Computed values

Formula, Space group, Case, measured, Theory, Remark, Result
AuInTe₂, Ibam, "bands: hse06, direction: fastest, kelvin: 300, field: 100, length: 50, height: 0.3", -, "ensemble Monte Carlo (on r2SCAN's valleys corrected by HSE06, with an input set by hand)", "with an input chosen by hand, with imaginary phonons left out", peak electron drift velocity 0.69 10⁷ cm/s; field required for 90% of maximum electron velocity 8.3 kV/cm; electron drift mobility in the field direction from Monte Carlo simulation 950 cm²/Vs
Sr₃P₄, Fdd2, -, -, r2SCAN's bands fitted to HSE06's (with spin-orbit coupling), -, HSE06+SOC band gap of the bands used 1.52 eV
MnNi₇, Fm-3m, -, -, r²SCAN, -, total magnetic moment per atom 1.08 μ_B/atom
chekhovichite (Bi₂Te₂O₅(TeO₃)₂), -, -, "Bi2Te2O5(TeO3)2 (chekhovichite, P21): refractive index = 2.45 (at 589 nm, least principal value)", "HSE06, of the electrons alone, at long wavelengths", -, Δn 0.046; real part of the refractive index 2.130
W₂GaC, P6₃/mmc, -, -, "r2SCAN, intrinsic part, bands filled at 300 K", -, r2SCAN spin Hall conductivity with spin polarization parallel to the spin current 12 ħ/e S/cm; spin Hall conductivity (r2SCAN) -477 ħ/e S/cm
alpha-Zn₃(PO₄)₂, -, temperature: 300, -, "Boltzmann equation in PET-OMat, on a structure that the potential relaxed and DFT didn't", -, "coherence fraction κC/κL at 300 K (MLIP, BTE) 10.33 %; relative contribution of four-phonon processes to the scattering of heat-carrying modes at 300 K, from the Boltzmann transport equation with a machine-learned potential 19.5 %; cutoff MFP giving half of the total lattice thermal conductivity at 300 K by the BTE with a machine-learned force field 24.8 nm; lattice thermal conductivity κa at 300 K (Boltzmann transport, ML potential) 2.64 W m-1 K-1; phononic thermal conductivity κph parallel to the crystallographic b axis at 300 K from the BTE with a machine learning potential (MLP) 2.75 W m-1 K-1; c-axis κ_lat at 300 K from Boltzmann transport with a machine-learned force field 2.33 W m-1 K-1"
La₅IrSe₄, I4/m, -, -, r²SCAN, -, cell volume per atom 28.7 Å³ per atom
CaNiIn₄, Cmcm, -, -, PBEsol, -, shear modulus G 32 GPa; Young's modulus of elasticity 83 GPa